one Pt atom on free-standing graphene with a single C vacancy whose 3 rim atoms are replaced by N, at the transition state for passing through by r2SCAN+rVV10 (remark: the spin state depends on the k-mesh) => Hirshfeld atomic spin moment, Pt 0.08 Bohr magnetons, total spin magnetic moment 0 Bohr magnetons
one Pt atom on free-standing monolayer GaS with one S vacancy in the upper face, at its deepest site by r2SCAN+rVV10 => Hirshfeld atomic spin moment, Pt 0.00 Bohr magnetons, total spin magnetic moment 0 Bohr magnetons
single Pt atom on Se-deficient freestanding monolayer 1T-PtSe2, with a closest pair of Se atoms removed from the top and bottom surfaces, transition state for permeation through the layer by r2SCAN+rVV10 (remark: the spin state depends on the k-mesh) => Hirshfeld atomic spin moment, Pt 0.00 Bohr magnetons, total spin magnetic moment 0 Bohr magnetons
single Pt atom on S-deficient freestanding monolayer 1T-ZrS2, with a closest pair of S atoms removed from the top and bottom surfaces, transition state for permeation through the layer by r2SCAN+rVV10 (remark: the spin state depends on the k-mesh) => Hirshfeld atomic spin moment, Pt 0.02 Bohr magnetons, total spin magnetic moment 2 Bohr magnetons
Pt adatom on free-standing single-layer 1H-MoS2 under 6% biaxial tensile strain, with one S vacancy in the top face and one in the bottom face as close as possible, at its energetically most favourable site by r2SCAN+rVV10 (remark: the spin state depends on the k-mesh) => Hirshfeld atomic spin moment, Pt 0.02 Bohr magnetons, total spin magnetic moment 2 Bohr magnetons
Pt adatom on a free-standing GaSe monolayer containing a single top-layer Se vacancy, at its energetically most favourable site by r2SCAN+rVV10 => Hirshfeld atomic spin moment, Pt 0.00 Bohr magnetons, total spin magnetic moment 0 Bohr magnetons